{"formula": "FePd₅Cu₆", "sg": "#71", "xc": "MACE-MPA-0 (machine-learned potential)", "remark": "without LO-TO splitting", "top zone-centre optical mode [cm-1]": 217}